Within r²SCAN on r²SCAN+rVV10 geometries, a free-standing (101) film of 6 cation layers cut from tetragonal (P42/nmc) ZrO2 (indexed on a 3.6 × 3.6 × 5.2 Å cell, bare, doped with 1 Nb for Zr and 1 N for O per 45 Å² cell, dopants in the outermost cation layer) (remark: not checked against measurements) is found to have a niobium dissolution energy (monoclinic NbON in, monoclinic ZrO2 out) of 0.290 eV per Nb and a Δ(E_vac,near − E_vac,far) on doping (faces near to and far from the dopants) of -0.11 eV.